We ran HSE on the (31-42) face of rhombohedral Cl12 Co1 Sc7 in R-3, #148 (terminated by Sc over CoSc5Cl12, from the bulk band edges) and found that its EA is 3.05 eV.